First-principles data

According to PBE+U, cubic TiSnBa₂O₆ [Fm-3m, no. 225] (remark: doubtful: it includes the strain energy of another functional's geometry) has a structural energy difference relative to the P4/mmm form of -16.01 meV per atom. At the WC level, rhombohedral HfZrCa₂O₆ [R3m, no. 160] (remark: doubtful: it includes the strain energy of another functional's geometry) shows a structural energy difference relative to the P4/mmm form of -48.26 meV per atom. According to SevenNet-l3i5 (machine-learned potential), tetragonal TiZrPb₂O₆ [P4/mmm, no. 123] (Pmmm initial structure) has a structural energy difference relative to the P4/mmm form of 0.00 meV per atom. According to rigid-ion Morse (force field), tetragonal TiZrBa₂O₆ [P4mm, no. 99] has a structural energy difference relative to the P4/mmm form of 0.00 meV per atom. At the DFT (LDA) level, rhombohedral InCu [R-3m, no. 166] (remark: doubtful: it includes the strain energy of another functional's geometry) shows a structural energy difference relative to the P4/mmm form of 46.10 meV per atom. According to LAK, Sr2PbTiO6 [P4mm] (remark: doubtful: it includes the strain energy of another functional's geometry) has a structural energy difference relative to the P4/mmm form of -2.99 meV per atom. According to PBEsol+D3(BJ), tetragonal BiSb [P4/mmm, no. 123] (initial structure: Pm) (remark: doubtful: it includes the strain energy of another functional's geometry) has a structural energy difference relative to the P4/mmm form of 0.02 meV per atom.